With PBEsol, with HSE06's band energies, we obtain for BeZnTe2 (I-42d) (carriers: holes) an acoustic scattering fraction of the p-type resistivity ρac/ρ (nearest 5%) of 10 % and a hole density-of-states effective mass (HSE06 bands) of 0.69 m₀.